First-principles data

## GaNi₃CoGe₃ (space group #31)
r2SCAN meta-GGA results
bulk elastic modulus: 151 GPa

## CeCs₂O₃ (space group #36)
r2SCAN meta-GGA results
bulk elastic modulus: 37 GPa

## RbTa3Mo6Si18N36 (space group Amm2)
r2SCAN meta-GGA results
bulk elastic modulus: 76 GPa

## Mg₃Ba₅Na₂H₁₈ (space group #148)
r2SCAN meta-GGA results
bulk elastic modulus: 33 GPa

## Nb₁₅MnLaSr₇O₄₈ (space group #1)
r2SCAN meta-GGA results
bulk elastic modulus: 125 GPa

## Sn₄Zn₃CdN₈ (space group #81)
r2SCAN meta-GGA results
bulk elastic modulus: 146 GPa

## Zn16GaZr18N36 (space group P3m1)
r2SCAN meta-GGA results
bulk elastic modulus: 184 GPa

## Cu₃La₂Sr₄Ba₆O₆N₆ (space group #71)
DFT (PBEsol) results
bulk elastic modulus: 76 GPa

## SrSiB₂O₆ (space group #72)
r2SCAN meta-GGA results
bulk elastic modulus: 72 GPa

## SnNi₂Sb (space group #187)
r²SCAN+rVV10 results
bulk elastic modulus: 134 GPa

## MoGe₂ (space group #62)
r2SCAN meta-GGA results
bulk elastic modulus: 172 GPa

## Zr₁₀CsO₄N₈ (space group #11)
r2SCAN meta-GGA results
bulk elastic modulus: 133 GPa

## W₂Ti₁₃O₃₂ (space group #5)
r²SCAN+rVV10 results
bulk elastic modulus: 140 GPa

## ThPa3V5Si3O28 (space group P1)
r2SCAN meta-GGA results
bulk elastic modulus: 78 GPa

## GeNb₂Te₄ (space group #10)
r²SCAN+rVV10 results
bulk elastic modulus: 40 GPa

## Mo₈Si₁₅As (space group #99)
DFT-LDA results
bulk elastic modulus: 222 GPa